a mean-field microkinetic model on rev-vdW-DF2 (worse than guessing on published processes) run on thermal ALD of IrSi on Si-terminated IrSi(011) (axes b < a < c) from IrCl3, then SiH3Cl, doses: 10 Pa for 2 s then 100 Pa for 10 s, with 5 s purges (remark: this model missed its lab check; growth from the precursor alone may be false; some by-products' volatility is assumed; saturation is unsure, as dense layers rebuild the surface; unlimited, CVD-like growth from an endless supply of gas, off the film's composition; growth may be false, as a reactant would probably just condense) finished: net per-cycle Ir growth at 300 °C = 170 atoms/nm², net per-cycle Si growth at 300 °C = 250 atoms/nm²
HSE06 run on Si4O5N2 layer on the (001) surface of silicon, Si atom (bonded to 2 O at 1.63 to 1.65 Å and 2 Si at 2.39 to 2.50 Å; 2.7 Å from the defect's centre; 0.5 Å into the Si from the interface) at interstitial H (charge -1; 0.7 Å into the Si from the interface) in a stack (remark: one small model of the interface) finished: IAO partial charge on Si in the ground state = 1.05 e
r2SCAN+rVV10//rev-vdW-DF2 run on the reaction NiCl2* + SiCl3* → NiCl* + SiCl4* on Ni-terminated δ-Ni2Si(100) (axes b < a < c) (remark: this method puts whole depositions too far uphill) finished: reaction energy E_rxn, non-interacting separate adsorbates = 0.93 eV
ωB97X-D3(BJ) run on gas-phase reaction CoCp2 + SiH(NH2)3 → CoHCp + Si(NH2)3(cyclo[CHCHCHCHCH]), second reactant: a molecular model of a hydride on nitride; surface modeled: silicon nitride (remark: another of the model's groups binds in the highest saddle, which may lie too low) finished: activation entropy ΔS‡ at 298 K and 1 bar for the doublet pathway from isolated reactants = -186.9 J/(mol K), ZPE contribution to ΔH‡ relative to the separated reactants on the doublet surface = 9.5 kJ mol⁻¹
rev-vdW-DF2 run on Ru–ring bond cleavage on Al-terminated RuAl(100) (Ru(cyclo[CCHCHCHCH])* → Ru* + cyclo[CCHCHCHCH]*) (remark: DFT didn't follow the whole path) finished: TS Ru···C distance (bond cleavage) = 2.95 Å, absolute value of the transition-state imaginary frequency, frozen slab = 42 cm-1, net charge on the adsorbate at the saddle point (Bader partitioning) = -3.18 e, ZPE correction to Ea,fwd = -0.07 eV
PBEsol on rescaled r2SCAN geometries (VASP) run on gallium phosphide (F-43m), Bi substituting for P at the (111) coherent twin boundary, a rotation twin, charge 0, relative to its site in the bulk (remark: not checked against measurements) finished: site energy at 1.2 Å from the fault center toward the cation face (hexagonal stacking) = -0.039 eV, relative defect energy ΔE at a cubic (k) site 2.0 Å from the fault mid-plane towards the anion-polar face = -0.009 eV
RPBE on rescaled r2SCAN geometries run on W (Im-3m), Cl trapped at a vacancy, vacancies in equilibrium, under 1 bar each of HCl and H2, if no compound forms (remark: not checked against measurements) finished: log10 of the chlorine solubility (atoms per host atom) at 100 °C = -77.7, log10 of the chlorine solubility (atoms per host atom) at 400 °C = -44.8, log10 of the chlorine solubility (atoms per host atom) at 800 °C = -29.5
r2SCAN + a Boltzmann size-effect model run on L12 Pt3Ag (Pm-3m), (001) top surface, current in that plane and perpendicular to [100], single crystal with fully diffuse surfaces (remark: not checked against measurements; its bulk resistivity comes from a calculation that missed its lab check) finished: resistivity at 295 K for a film thickness of 5 nm = 15.8 μΩ·cm, resistivity at 295 K for a film thickness of 10 nm = 12.9 μΩ·cm, resistivity at 295 K for a film thickness of 20 nm = 11.1 μΩ·cm
HSE06 ΔSCF on r2SCAN geometries run on a-InGaZnO4 at a low density of 4.75 g/cm³, In atom (neighbours O at 2.12, 2.15, 2.19 and 2.21 Å; H at 1.80 Å; nearest metal Ga at 3.31 Å; 1.8 Å from the defect) at an O vacancy holding one H (charge +1; as H on metal; the missing O was bonded to 1 In and 2 Ga; nearest metals In at 2.0 Å, Ga at 2.7 Å, Ga at 2.9 Å, Zn at 3.2 Å and Zn at 3.3 Å) (remark: not checked against measurements; a learned potential made the glass; includes a lasting rearrangement of the glass; without the cell's charged background, about 0.2 eV higher per unit of positive charge) finished: In 3d BE shift vs. mean In BE of the defect-free film = 0.09 eV
PBEsol run on Gd-substituted wurtzite Al0.75Sc0.25N (12.5% cation-site substitution), stress-free, one quasi-random Al30Sc12Gd6N48 cell finished: ε⊥(0) relative to c at fixed strain = 10.74, clamped static relative permittivity along the c axis = 15.27
B3LYP-D4/C-PCM with no outer waters run on aqueous [NbOF2(OH)2(H2O)]⁻, distorted octahedral, singlet finished: harmonic frequency of the highest-energy normal mode = 3839 cm-1
r2SCAN ΔSCF run on aluminum nitride, carbon–germanium defect pair (C_N–Ge_Al), charge 0, atom: Al with 3 N at 1.90 to 1.91 Å and 1 C at 1.92 Å, 1.9 Å from the defect (remark: such values missed their lab check, which had only other elements) finished: Al 2p core-level binding energy shift from the defect-free crystal = -0.62 eV, initial-state term of ΔEB(Al 2p) (defective minus perfect crystal) = -0.50 eV, final-state relaxation contribution to the Al 2p BE shift from the perfect-lattice value = -0.12 eV
scalar-relativistic r2SCAN run on isolated neutral Fe–Os atom pair, lowest electronic state found finished: energy of the highest occupied orbital at an internuclear distance of 0.3 Å = -5.33 eV, energy of the highest occupied orbital at an internuclear distance of 0.35 Å = -6.29 eV, energy of the highest occupied orbital at an internuclear distance of 0.4 Å = -4.99 eV, energy of the highest occupied orbital at an internuclear distance of 0.45 Å = -4.41 eV, energy of the highest occupied orbital at an internuclear distance of 0.5 Å = -4.24 eV, energy of the highest occupied orbital at an internuclear distance of 0.6 Å = -3.91 eV
r2SCAN with HSE06 band edges run on aluminum arsenide, silicon in an interstitial position (Si_i), in the growth that favours it most, with chemical potentials relative to the elements of 0 eV for Si (remark: a lower state may be missing; an unsure finite-size correction; not checked against measurements) finished: defect formation energy of the +3 charge state for EF at the valence band edge = 2.08 eV
r2SCAN+rVV10 run on adsorbed CO on β-Si3N4(0001) with surface densities of 6.0 nm⁻² OH and 6.0 nm⁻² NH, coverage 0.67 per nm², intact (remark: the surface is metastable, as it has a lower form) finished: net atoms-in-molecules (Bader) charge on the adsorbate = 0.01 e, vacuum level shift upon adsorption = -0.09 eV
r2SCAN run on tetragonal (P42/nmc) ZrO2 with Ba on 3.12% of the cation sites and compensating vacancies on 1.56% of the O sites, clamped to the polar phase's (001) plane at -1% biaxial strain, in its own lowest orientation, one quasi-random Zr31BaO63 cell (remark: the same calculation in r2SCAN+rVV10 missed its lab check) finished: ΔE relative to the polar Pca2_1 film = 33.3 meV per formula unit